Simulation summary

According to DFT-PBEsol, Co₄PtAl₅ (P4/mmm) has a density of states N(E) averaged over approximately EF ± 0.4 eV of 0.425 states/eV per atom.
At the DFT-PBEsol level, the neutral Ar interstitial in In₃Se₂ (R3̄m) (supercell size: 35 atoms) shows a density of states N(E) averaged over approximately EF ± 0.4 eV of 0.270 states/eV per atom.
According to rev-vdW-DF2, Si substituting for C in HfZr₂CN₂ (I4/mmm) (substituted fraction x = 1/5) has a density of states N(E) averaged over approximately EF ± 0.4 eV of 0.282 states/eV per atom.
According to DFT-PBEsol, W substituting for Nb (site 2 of 2) in Ta2Nb3VN6 (P-6m2) (1 in 12) has a density of states N(E) averaged over approximately EF ± 0.4 eV of 0.258 states/eV per atom.
According to DFT-PBEsol, Co substituting for Ni in ZrNiB₄ (Cmmm) (substituted fraction x = 1/4) has a density of states N(E) averaged over approximately EF ± 0.4 eV of 0.306 states/eV per atom.
According to rSCAN, B8 AlAs (remark: doubtful) has a density of states N(E) averaged over approximately EF ± 0.4 eV of 0.220 states/eV per atom.
At the optB88-vdW level, a neutral Hf vacancy in HfSb₂ (P4/nmm) (supercell size: 24 atoms) shows a density of states N(E) averaged over approximately EF ± 0.4 eV of 0.458 states/eV per atom.
According to r2SCAN+D3(BJ)-ATM, a neutral N vacancy (site 1 of 3) in HfTa₅N₆ (P3̄m1) (supercell size: 48 atoms) has a density of states N(E) averaged over approximately EF ± 0.4 eV of 0.309 states/eV per atom.
According to DFT-r2SCAN, ZrTa₂ (P6₃/mmc) has a density of states N(E) averaged over approximately EF ± 0.4 eV of 1.418 states/eV per atom.
According to GFN1-xTB (tight binding), GeSi11C2 (Cm) has a density of states N(E) averaged over approximately EF ± 0.4 eV of 0.091 states/eV per atom.
According to DFT-r2SCAN, a neutral Ga vacancy (next to 2 Ga) in Ca₃Ga₃Si (P1̄) (supercell size: 28 atoms) has a density of states N(E) averaged over approximately EF ± 0.4 eV of 0.479 states/eV per atom.
At the DFT-PBEsol level, Pt₅Al (Cmmm) shows a density of states N(E) averaged over approximately EF ± 0.4 eV of 0.721 states/eV per atom.
According to DFT-PBEsol, Zn substituting for In in Pd₃InSn₂ (C2/m) (substituted fraction x = 1/6) has a density of states N(E) averaged over approximately EF ± 0.4 eV of 0.424 states/eV per atom.
According to MS-PBEl, Zr substituting for Y (20-fold site) in Y₃Ag₂Al₇ (R3̄m) (16.7% Zr substitution) has a density of states N(E) averaged over approximately EF ± 0.4 eV of 0.338 states/eV per atom.
At the r2SCAN+SOC level, Zn substituting for Cu in Cu2HgSnS2Te2 (C2) (1 in 8) shows a density of states N(E) averaged over approximately EF ± 0.4 eV of 0.215 states/eV per atom.
At the DFT-PBEsol level, Ge substituting for As in InAl₃N₃As (Pm) (substituted fraction x = 1/4) shows a density of states N(E) averaged over approximately EF ± 0.4 eV of 0.123 states/eV per atom.